DFT results

[RPA@PBEsol] IrSF (space group P3m1) (remark: doubtful: it includes the strain energy of another functional's geometry): E_f = -0.80 eV atom⁻¹
[DFT (LDA)] AgLa2 (space group P4/mmm) (remark: doubtful: it includes the strain energy of another functional's geometry): E_f = -0.14 eV atom⁻¹
[DFT (LDA)] Sc3In3GaN7 (space group R3m) (remark: doubtful: it includes the strain energy of another functional's geometry): E_f = -1.02 eV atom⁻¹
[DFT (LDA)] Rb2PdF2IBr (space group Pm) (remark: doubtful: it includes the strain energy of another functional's geometry): E_f = -1.79 eV atom⁻¹